DFT results

isolated slab with 4 metal-atom layers built from bulk ferroelectric Pca21 ZrO2 in the (111) orientation, 4 adsorbed H2O per face in a 46 Å² cell, negative face given 1 H⁺ taken from the positive face, polar direction c; r2SCAN+rVV10 (remark: not checked against measurements); polar displacement at the film centre normalised to bulk, projected on the bulk polarisation direction: 110 %; magnitude of the in-plane cation off-centering relative to the anions at the slab center: 0.257 Å; polar displacement of cations relative to anions at the film center, toward the positive surface: 0.187 Å